Relaxed structures from a DFT study of the Se vacancy at the Se core of the 30° Shockley partial in ZnSe (F-43m)

They can include metastable forms and reference structures, such as a clean host or a free molecule. Learned potentials proposed many of the starting structures, and made any amorphous part.

The defect in the dipole's cell (Se287Zn288, charge +1, net moment 1 μB), relaxed in r2SCAN:
575
Lattice="21.4935 -19.6491 0.9503 20.2659 19.6491 -1.1305 0 0 16.0278" pbc="T T T"
Se 11.007 9.361 -0.53
Zn 27.234 10.268 -0.523
Se 27.232 12.7 -0.486
Se 15.678 6.102 -0.374
Se 22.658 6.126 -0.35
Zn 24.95 6.974 -0.413
Se 17.984 9.377 -0.376
Se 24.936 9.415 -0.431
Zn 13.328 10.173 -0.433
Zn 20.298 10.202 -0.375
Se 13.358 12.651 -0.433
Se 20.315 12.655 -0.354
Zn 15.688 13.458 -0.362
Zn 22.63 13.488 -0.387
Zn 22.711 3.679 -0.269
Zn 17.993 6.919 -0.342
Se 22.669 15.935 -0.321
Zn 18.086 16.757 -0.268
Se 25.238 -0.43 -0.074
Zn 20.571 0.397 -0.098
Zn 27.485 0.461 -0.1
Zn 13.628 0.371 -0.038
Se 16.136 -3.688 0.129
Zn 18.431 -2.87 0.072
Zn 25.422 -2.889 0.118
Se 11.357 -0.442 0.121
Se 30.206 -3.632 0.231
Se 13.905 -6.959 0.329
Se 27.866 -6.961 0.251
Zn 30.186 -6.138 0.326
Zn 11.509 -2.858 0.276
Zn 9.263 -6.088 0.567
Zn 32.559 -2.916 0.574
Se 9.228 -3.654 0.668
Se 37.241 -3.723 0.661
Zn 4.713 -2.865 0.739
Se 39.72 -0.43 0.81
Se 4.899 -0.432 0.917
Se 32.778 -0.418 0.858
Zn 37.438 0.413 0.857
Zn 2.622 0.414 0.996
Se 37.598 2.862 1.057
Zn 33.086 3.798 1.201
Zn 5.19 3.585 1.257
Se 33.065 6.215 1.268
Zn 9.101 -0.008 1.421
Zn 30.745 0.667 1.4
Se 9.759 2.577 1.45
Zn 7.519 6.882 1.411
Se 30.756 3.034 1.45
Se 12.144 5.994 1.541
Zn 28.408 7.037 1.456
Se 28.404 9.464 1.467
Zn 26.113 13.578 1.523
Zn 12.103 3.47 1.607
Se 26.128 6.16 1.586
Zn 14.457 6.859 1.616
Se 14.485 9.341 1.575
Se 21.475 9.401 1.624
Zn 16.805 10.171 1.624
Zn 23.782 10.25 1.578
Se 16.839 12.639 1.64
Se 23.802 12.698 1.603
Se 16.939 2.846 1.725
Se 23.891 2.853 1.742
Zn 19.241 3.667 1.746
Zn 26.154 3.724 1.659
Se 19.184 6.12 1.665
Zn 21.488 6.95 1.652
Zn 19.162 13.468 1.654
Se 19.221 15.926 1.725
Zn 21.551 16.761 1.7
Se 21.762 -0.425 1.921
Se 28.707 -0.411 1.929
Zn 17.112 0.397 1.911
Zn 24.047 0.408 1.908
Se 14.833 -0.431 1.956
Se 24.297 -16.786 2.118
Zn 19.661 -15.952 2.135
Se 19.614 -3.686 2.084
Se 26.637 -3.682 2.144
Zn 14.954 -2.874 2.129
Zn 21.918 -2.877 2.077
Se 19.709 -13.5 2.208
Zn 22.036 -12.685 2.196
Se 22.045 -10.226 2.212
Zn 17.414 -9.393 2.245
Zn 24.37 -9.426 2.232
Se 24.355 -6.959 2.191
Se 17.377 -6.948 2.219
Zn 26.675 -6.16 2.237
Zn 19.685 -6.138 2.173
Zn 28.96 -2.9 2.189
Se 26.684 -13.575 2.254
Zn 15.124 -12.642 2.29
Se 29.022 -10.279 2.323
Se 15.101 -10.208 2.324
Se 31.355 -6.961 2.349
Zn 12.737 -6.122 2.335
Se 12.677 -3.7 2.279
Zn 31.338 -9.452 2.405
Zn 10.447 -9.36 2.481
Se 10.428 -6.928 2.531
Zn 33.691 -6.184 2.514
Se 33.741 -3.701 2.58
Zn 8.072 -2.307 2.556
Se 5.891 -3.626 2.719
Zn 36.098 -2.903 2.668
Se 36.254 -0.434 2.849
Zn 6.595 0.039 2.77
Zn 40.896 0.412 2.825
Zn 34.006 0.463 2.884
Se 1.421 -0.432 2.956
Zn 36.49 3.715 3.074
Se 6.389 2.639 3.202
Se 34.16 2.892 3.183
Zn 31.906 7.037 3.288
Zn 8.684 3.537 3.408
Se 8.685 6.033 3.421
Se 29.588 6.238 3.445
Zn 29.553 3.828 3.469
Zn 10.999 6.876 3.517
Se 11.008 9.363 3.469
Zn 27.237 10.284 3.477
Se 27.229 12.719 3.514
Se 13.408 2.803 3.637
Se 15.68 6.097 3.627
Zn 24.955 6.982 3.592
Se 17.988 9.379 3.628
Se 24.94 9.423 3.573
Zn 13.33 10.177 3.567
Zn 20.302 10.206 3.628
Se 13.359 12.653 3.571
Zn 15.69 13.46 3.643
Zn 22.64 13.497 3.614
Se 27.331 2.888 3.667
Zn 15.715 3.634 3.701
Zn 22.718 3.685 3.737
Se 22.663 6.132 3.656
Zn 17.994 6.919 3.659
Se 20.323 12.661 3.65
Se 22.69 15.945 3.689
Zn 18.09 16.757 3.737
Se 11.246 -0.469 3.797
Se 20.43 2.85 3.76
Se 18.302 -0.421 3.921
Se 25.235 -0.429 3.932
Zn 13.515 0.338 3.899
Zn 20.59 0.402 3.914
Zn 27.482 0.462 3.906
Se 20.798 -16.784 4.128
Zn 23.138 -15.967 4.116
Se 16.14 -3.687 4.136
Se 23.111 -3.691 4.096
Zn 18.434 -2.87 4.079
Zn 25.421 -2.889 4.125
Se 23.186 -13.507 4.194
Zn 18.571 -12.669 4.22
Zn 25.523 -12.711 4.23
Se 18.567 -10.22 4.244
Se 25.536 -10.241 4.24
Zn 20.885 -9.408 4.215
Se 20.857 -6.953 4.182
Zn 23.173 -6.152 4.186
Zn 16.207 -6.129 4.224
Se 30.206 -3.629 4.237
Se 16.249 -13.491 4.283
Zn 13.938 -9.387 4.334
Zn 27.861 -9.434 4.306
Se 13.906 -6.954 4.324
Se 27.865 -6.952 4.256
Zn 30.188 -6.134 4.332
Zn 11.491 -2.814 4.284
Se 11.619 -10.185 4.459
Zn 9.233 -6.002 4.496
Se 9.16 -3.554 4.495
Zn 32.56 -2.915 4.58
Se 37.244 -3.721 4.667
Zn 4.74 -2.849 4.747
Se 4.996 -0.415 4.782
Se 39.727 -0.43 4.818
Se 32.776 -0.416 4.864
Zn 2.687 0.399 4.908
Zn 37.443 0.413 4.866
Se 37.602 2.863 5.065
Zn 5.186 3.598 5.145
Zn 33.085 3.8 5.207
Se 33.063 6.218 5.273
Zn 30.742 0.668 5.404
Zn 7.513 6.907 5.384
Se 9.918 2.801 5.481
Se 30.756 3.035 5.455
Se 12.194 6.107 5.548
Zn 28.408 7.039 5.459
Se 28.402 9.465 5.466
Zn 26.082 13.517 5.538
Zn 12.219 3.638 5.604
Se 26.129 6.16 5.591
Zn 14.511 6.915 5.619
Se 14.506 9.383 5.58
Se 21.466 9.393 5.631
Zn 16.827 10.195 5.628
Zn 23.772 10.229 5.585
Se 16.851 12.658 5.646
Se 23.776 12.672 5.614
Se 16.936 2.847 5.725
Se 23.892 2.853 5.75
Zn 19.238 3.664 5.749
Zn 26.155 3.724 5.666
Se 19.179 6.117 5.67
Zn 21.484 6.943 5.657
Zn 19.175 13.481 5.658
Se 19.235 15.94 5.731
Zn 21.564 16.783 5.702
Zn 10.304 0.339 5.817
Se 14.807 -0.425 5.907
Se 21.766 -0.425 5.935
Se 28.705 -0.41 5.935
Zn 17.094 0.396 5.893
Zn 24.05 0.408 5.919
Se 24.307 -16.795 6.101
Zn 19.665 -15.953 6.14
Se 19.613 -3.685 6.094
Zn 14.951 -2.863 6.126
Zn 21.918 -2.878 6.085
Se 26.684 -13.564 6.215
Se 19.711 -13.501 6.216
Zn 22.038 -12.685 6.198
Se 22.047 -10.226 6.218
Zn 24.372 -9.426 6.237
Se 24.356 -6.959 6.198
Se 17.375 -6.947 6.228
Zn 26.675 -6.16 6.247
Zn 19.684 -6.136 6.182
Se 26.637 -3.683 6.152
Zn 28.959 -2.899 6.196
Zn 15.122 -12.637 6.297
Se 29.021 -10.261 6.319
Se 15.097 -10.203 6.33
Zn 17.412 -9.391 6.252
Zn 12.728 -6.135 6.326
Se 12.671 -3.707 6.251
Zn 31.343 -9.449 6.407
Se 31.357 -6.958 6.354
Zn 10.441 -9.347 6.46
Se 10.407 -6.911 6.468
Zn 33.693 -6.182 6.52
Se 33.742 -3.699 6.586
Zn 8.15 -2.848 6.623
Se 5.841 -3.699 6.743
Zn 36.098 -2.902 6.673
Zn 40.937 0.408 6.815
Se 1.484 -0.41 6.929
Se 8.219 -0.421 6.862
Se 36.251 -0.433 6.852
Zn 5.979 0.444 6.867
Zn 34.004 0.466 6.889
Zn 36.488 3.718 7.079
Se 6.299 2.875 7.21
Se 34.159 2.895 7.189
Zn 31.903 7.044 7.289
Zn 8.673 3.655 7.392
Se 8.673 6.12 7.416
Se 29.587 6.238 7.449
Zn 29.553 3.828 7.474
Zn 11.006 6.905 7.534
Se 11.013 9.387 7.48
Zn 27.232 10.252 7.487
Se 27.232 12.682 7.523
Se 13.452 2.847 7.643
Se 15.694 6.121 7.638
Zn 24.95 6.968 7.599
Se 17.991 9.387 7.636
Se 24.933 9.407 7.581
Zn 13.337 10.189 7.577
Zn 20.305 10.209 7.637
Se 13.363 12.663 7.579
Zn 15.695 13.466 7.649
Zn 22.633 13.497 7.625
Se 27.332 2.887 7.674
Zn 15.757 3.665 7.716
Zn 22.712 3.678 7.744
Se 22.657 6.124 7.663
Zn 18.007 6.931 7.669
Se 20.318 12.664 7.66
Se 22.68 15.948 7.7
Zn 18.091 16.762 7.74
Se 20.423 2.846 7.767
Se 11.475 -0.459 7.937
Se 18.277 -0.419 7.923
Se 25.237 -0.43 7.941
Zn 13.715 0.416 7.93
Zn 20.572 0.397 7.919
Zn 27.483 0.461 7.914
Se 20.81 -16.786 8.13
Zn 23.151 -15.969 8.109
Se 16.127 -3.683 8.139
Se 23.111 -3.691 8.103
Zn 18.425 -2.867 8.085
Zn 25.422 -2.89 8.133
Se 23.195 -13.51 8.193
Zn 18.57 -12.668 8.225
Zn 25.535 -12.724 8.218
Se 25.541 -10.249 8.241
Zn 20.884 -9.408 8.22
Se 20.857 -6.953 8.189
Zn 23.173 -6.152 8.192
Zn 16.197 -6.128 8.228
Se 30.207 -3.629 8.244
Se 16.248 -13.488 8.288
Se 18.565 -10.219 8.251
Zn 13.93 -9.382 8.341
Zn 27.867 -9.443 8.318
Se 27.868 -6.957 8.264
Se 13.891 -6.947 8.329
Zn 30.189 -6.135 8.338
Zn 11.537 -2.875 8.27
Se 11.608 -10.176 8.451
Zn 9.283 -6.166 8.528
Se 9.271 -3.743 8.584
Zn 32.561 -2.914 8.587
Se 37.245 -3.716 8.673
Zn 4.733 -2.859 8.76
Se 39.732 -0.425 8.804
Se 4.899 -0.407 8.912
Se 32.778 -0.415 8.871
Zn 37.446 0.414 8.862
Zn 2.603 0.417 8.982
Zn 9.41 0.356 8.953
Se 37.602 2.864 9.067
Zn 5.137 3.675 9.211
Zn 33.084 3.805 9.213
Se 33.059 6.224 9.278
Zn 30.745 0.67 9.413
Se 9.82 2.783 9.402
Zn 7.526 6.9 9.433
Se 30.755 3.036 9.462
Zn 28.406 7.023 9.468
Se 28.402 9.447 9.477
Zn 26.084 13.494 9.542
Zn 12.175 3.567 9.594
Se 12.167 6.06 9.553
Se 26.125 6.151 9.599
Zn 14.485 6.893 9.628
Se 14.496 9.366 9.589
Se 21.463 9.39 9.639
Zn 16.816 10.184 9.637
Zn 23.769 10.222 9.592
Se 23.773 12.666 9.619
Se 16.941 2.847 9.743
Zn 26.152 3.716 9.673
Se 19.181 6.116 9.68
Zn 21.485 6.94 9.666
Se 16.842 12.649 9.654
Zn 19.164 13.474 9.668
Se 19.218 15.932 9.738
Zn 21.543 16.771 9.713
Se 23.887 2.848 9.757
Zn 19.243 3.664 9.761
Se 21.757 -0.428 9.94
Se 28.708 -0.41 9.943
Zn 17.118 0.399 9.927
Zn 24.043 0.403 9.925
Se 14.83 -0.427 9.965
Se 24.281 -16.778 10.125
Zn 19.666 -15.952 10.138
Se 19.609 -3.686 10.098
Zn 14.958 -2.876 10.145
Zn 21.915 -2.881 10.092
Se 19.714 -13.5 10.218
Se 26.675 -13.513 10.249
Zn 22.041 -12.686 10.198
Se 22.048 -10.227 10.222
Zn 24.374 -9.428 10.238
Se 24.358 -6.96 10.203
Se 17.368 -6.945 10.232
Zn 19.68 -6.139 10.187
Se 26.638 -3.683 10.158
Zn 28.961 -2.899 10.204
Zn 15.12 -12.636 10.303
Se 29.025 -10.264 10.34
Se 15.092 -10.201 10.335
Zn 17.409 -9.391 10.258
Zn 26.677 -6.161 10.253
Zn 12.732 -6.132 10.345
Se 12.673 -3.699 10.294
Zn 31.342 -9.441 10.421
Se 31.358 -6.952 10.364
Zn 10.452 -9.392 10.486
Se 10.431 -6.966 10.527
Zn 33.695 -6.178 10.528
Se 33.743 -3.696 10.593
Zn 8.156 -2.91 10.615
Se 5.84 -3.716 10.746
Zn 36.099 -2.899 10.68
Zn 40.882 0.415 10.83
Se 8.335 -0.518 10.889
Se 36.259 -0.43 10.856
Zn 34.009 0.466 10.894
Se 1.409 -0.419 10.959
Zn 6.068 0.404 10.96
Zn 36.491 3.717 11.084
Se 6.295 2.843 11.226
Se 34.16 2.896 11.193
Zn 31.904 7.034 11.306
Zn 8.686 3.516 11.442
Se 8.684 6.029 11.441
Zn 29.552 3.825 11.484
Se 29.586 6.234 11.461
Zn 10.996 6.884 11.541
Se 11.008 9.37 11.486
Zn 27.229 10.237 11.494
Se 27.221 12.665 11.531
Se 13.398 2.818 11.65
Se 15.678 6.099 11.643
Zn 24.948 6.961 11.608
Se 17.983 9.376 11.643
Se 24.928 9.4 11.589
Zn 13.331 10.18 11.584
Zn 20.297 10.2 11.644
Se 13.358 12.656 11.587
Zn 22.627 13.488 11.633
Se 27.33 2.885 11.682
Zn 15.716 3.637 11.719
Se 22.655 6.12 11.672
Zn 17.993 6.916 11.675
Se 20.312 12.655 11.666
Zn 15.689 13.462 11.658
Se 22.67 15.938 11.703
Se 20.422 2.843 11.779
Zn 22.712 3.675 11.754
Zn 18.084 16.76 11.751
Se 18.285 -0.424 11.947
Se 25.235 -0.432 11.946
Zn 13.574 0.374 11.911
Zn 20.579 0.396 11.932
Zn 27.482 0.459 11.921
Se 20.788 -16.781 12.141
Zn 23.122 -15.955 12.128
Se 23.111 -3.695 12.109
Zn 18.432 -2.873 12.095
Zn 25.421 -2.892 12.139
Se 11.308 -0.528 12.071
Se 23.184 -13.498 12.206
Zn 18.573 -12.671 12.23
Zn 25.515 -12.691 12.246
Zn 20.887 -9.412 12.226
Se 20.857 -6.956 12.193
Zn 23.174 -6.157 12.199
Zn 16.201 -6.133 12.241
Se 16.134 -3.688 12.154
Se 16.249 -13.488 12.292
Se 18.566 -10.221 12.255
Se 25.536 -10.226 12.255
Zn 27.867 -9.435 12.33
Se 13.896 -6.952 12.344
Se 27.868 -6.952 12.273
Zn 30.189 -6.133 12.349
Se 30.208 -3.628 12.252
Zn 11.512 -2.915 12.341
Zn 13.932 -9.387 12.35
Se 11.613 -10.188 12.483
Zn 9.267 -6.179 12.56
Se 9.236 -3.761 12.629
Zn 32.562 -2.914 12.595
Se 37.24 -3.72 12.681
Zn 4.724 -2.88 12.772
Se 39.723 -0.427 12.832
Se 4.84 -0.426 12.9
Se 32.78 -0.415 12.876
Zn 37.439 0.414 12.879
Zn 2.563 0.422 12.977
Se 37.598 2.864 13.078
Zn 5.119 3.677 13.22
Zn 33.086 3.799 13.221
Se 33.063 6.217 13.29
Zn 30.745 0.667 13.419
Zn 7.527 6.884 13.424
Se 9.894 2.759 13.514
Se 30.756 3.033 13.47
Zn 28.407 7.028 13.479
Se 28.4 9.453 13.491
Zn 26.077 13.492 13.547
Zn 12.193 3.616 13.633
Se 12.181 6.089 13.565
Se 26.126 6.154 13.608
Zn 14.498 6.904 13.636
Se 14.499 9.373 13.596
Se 21.458 9.384 13.646
Zn 16.819 10.187 13.644
Zn 23.765 10.216 13.599
Se 23.768 12.659 13.626
Se 16.918 2.84 13.747
Zn 26.154 3.719 13.682
Se 19.17 6.109 13.687
Zn 21.476 6.934 13.673
Se 16.844 12.651 13.661
Zn 19.167 13.475 13.676
Se 19.22 15.934 13.745
Zn 21.546 16.777 13.721
Se 23.89 2.849 13.765
Zn 19.226 3.655 13.767
Se 21.764 -0.43 13.948
Se 28.707 -0.411 13.95
Zn 17.072 0.391 13.921
Zn 24.048 0.405 13.932
Se 14.768 -0.431 13.956
Zn 10.259 0.327 14.05
Se 24.265 -16.777 14.128
Se 19.614 -3.689 14.107
Zn 21.919 -2.882 14.098
Zn 19.661 -15.951 14.158
Se 19.711 -13.499 14.229
Zn 22.039 -12.685 14.218
Se 22.047 -10.226 14.233
Se 24.356 -6.961 14.215
Se 17.375 -6.95 14.239
Zn 19.685 -6.14 14.194
Se 26.637 -3.683 14.166
Zn 14.957 -2.871 14.153
Zn 28.96 -2.9 14.211
Se 26.669 -13.513 14.252
Zn 15.123 -12.639 14.309
Se 29.025 -10.277 14.342
Se 15.096 -10.205 14.343
Zn 17.412 -9.395 14.264
Zn 24.373 -9.429 14.261
Zn 26.675 -6.161 14.262
Se 12.685 -3.728 14.319
Zn 31.342 -9.454 14.429
Se 31.356 -6.962 14.372
Zn 12.73 -6.158 14.365
Zn 10.446 -9.376 14.509
Zn 33.692 -6.185 14.537
Se 10.419 -6.946 14.566
Se 33.74 -3.701 14.601
Zn 8.139 -2.886 14.672
Zn 36.096 -2.904 14.69
Se 5.83 -3.727 14.751
Zn 40.904 0.41 14.85
Se 36.252 -0.435 14.868
Zn 5.955 0.428 14.92
Zn 34.005 0.463 14.904
Se 8.172 -0.479 15.007
Se 1.437 -0.416 14.992
Zn 36.488 3.716 15.094
Se 6.278 2.857 15.216
Se 34.159 2.892 15.203
Zn 31.906 7.035 15.313
Se 8.673 6.049 15.449
Zn 8.669 3.555 15.476
Zn 29.554 3.826 15.491
Se 29.588 6.236 15.469
Zn 10.993 6.873 15.561
Se 13.413 2.814 15.668
Se 27.332 2.887 15.69
Zn 15.72 3.643 15.739
Se 20.421 2.845 15.781
Se 18.275 -0.422 15.936
Se 23.112 -3.692 16.117
Se 20.797 -16.784 16.153
Zn 23.137 -15.963 16.152
Se 23.188 -13.506 16.22
Zn 18.571 -12.67 16.24
Zn 20.885 -9.41 16.236
Se 20.858 -6.954 16.202
Zn 23.173 -6.152 16.207
Zn 16.205 -6.133 16.244
Se 16.248 -13.49 16.301
Zn 25.531 -12.728 16.277
Se 25.539 -10.252 16.27
Se 18.566 -10.22 16.264
Zn 27.865 -9.447 16.334
Zn 13.937 -9.392 16.361
Se 11.617 -10.187 16.493
